Simulation summary

We ran LDA on the (100) surface of monoclinic Ag<sub>7</sub>Cu<sub>2</sub> in C2/m (t<sub>film</sub> = 4.3 Å) (remark: doubtful) and found that its density of states within about 0.2 eV of the Fermi energy is 0.342 states/eV per atom.

When In incorporated on the Co sublattice in cubic Mn<sub>2</sub>CoAl in F-43m (1/8 substitution) is calculated with r2SCAN+rVV10, the net spin magnetisation per cell is 68 μB and the maximum atom-resolved spin moment is 3.852 μB.

When a neutral Mg vacancy in tetragonal ordered K<sub>0.5</sub>Na<sub>0.5</sub>MgP in P4mm (24-atom supercell, elemental reference states) is calculated with PBEsol (remark: doubtful), the defect formation energy is 3.5 eV.

When Se substituting for P (site 4 of 4) in Zr7P4 in P-1 (1 in 16) is calculated with HSE06, the substitutional energy is 0.6 eV.